Compound	Symmetry	System	Functional	Remark	Result
baddeleyite-type hafnium dioxide	-	Sc_Hf-W_Hf complex, charge -1, spin 1, about C1 symmetry, nucleus: O with 2 Hf at 2.04 to 2.10 Å and 1 W at 2.06 Å, 2.06 Å from the atom with the most spin	r²SCAN on HSE06 geometries	in a test radical the isotropic part was over 25% off the all-electron value	¹⁷O hyperfine coupling (Axx + Ayy + Azz)/3 -2.41 MHz; electron–nuclear dipolar coupling constant T for ¹⁷O (A∥ = A_iso + 2T) -2.85 MHz
β-gallia	C2/m	Be_Ga-C_O complex, charge 0, spin 1/2, on the Ga site with 4 O at a mean 1.84 Å and the O site with 3 Ga at a mean 1.87 Å, about C1 symmetry, nucleus: O with 1 C at 1.47 Å and 3 Ga at 1.99 to 2.23 Å, 1.47 Å from the atom with the most spin	HSE	this charge is never the stable one	¹⁷O hyperfine coupling (Axx + Ayy + Azz)/3 -7.56 MHz; electron–nuclear dipolar coupling constant T for ¹⁷O (A∥ = A_iso + 2T) -9.08 MHz; ¹⁷O nuclear quadrupole coupling e²Qq/h -6.62 MHz; electric field gradient asymmetry parameter 0.43; integrated spin magnetization in the atom's Voronoi volume 0.051 electrons; site-projected net spin of s character (PAW sphere) 0.001 electrons
corundum (aluminium oxide)	-	Mg_Al-Mg_Al complex, charge +1, spin 3/2, about C1 symmetry, nucleus: O with 2 Al at 1.83 to 1.97 Å and 2 Mg at 1.99 to 2.28 Å, with the most spin, mean of 2 alike	r²SCAN on HSE06 geometries	the ground state is unsure; in a test radical the isotropic part was over 25% off the all-electron value	¹⁷O hyperfine coupling (Axx + Ayy + Azz)/3 -24.6 MHz; electron–nuclear dipolar coupling constant T for ¹⁷O (A∥ = A_iso + 2T) -31.1 MHz
monoclinic zirconium oxide	P21/c	Ca_Zr-V_O complex, charge +1, spin 1/2, on the O site with 3 Zr at a mean 2.09 Å, about C1 symmetry, nucleus: O with 4 Zr at 2.15 to 2.27 Å, 2.73 Å from the atom with the most spin	HSE	this charge is never the stable one	¹⁷O hyperfine coupling (Axx + Ayy + Azz)/3 -4.33 MHz; electron–nuclear dipolar coupling constant T for ¹⁷O (A∥ = A_iso + 2T) -3.78 MHz; ¹⁷O nuclear quadrupole coupling e²Qq/h -0.83 MHz; electric field gradient asymmetry parameter 0.61; integrated spin magnetization in the atom's Voronoi volume 0.019 electrons; site-projected net spin of s character (PAW sphere) 0.001 electrons
ordered Hf0.5Zr0.5O2	Pc	Sc_Hf-Y_Hf complex, polar orthorhombic phase, Hf and Zr in alternate (001) planes, charge -1, spin 1/2, about C1 symmetry, nucleus: O with 1 Hf at 2.08 Å, 1 Sc at 2.19 Å, 1 Zr at 2.22 Å and 1 O at 2.33 Å, 2.33 Å from the atom with the most spin	HSE	this charge is never the stable one	¹⁷O hyperfine coupling (Axx + Ayy + Azz)/3 -56.6 MHz; electron–nuclear dipolar coupling constant T for ¹⁷O (A∥ = A_iso + 2T) -64.7 MHz; ¹⁷O nuclear quadrupole coupling e²Qq/h -6.01 MHz; electric field gradient asymmetry parameter 0.20; integrated spin magnetization in the atom's Voronoi volume 0.404 electrons; site-projected net spin of s character (PAW sphere) 0.010 electrons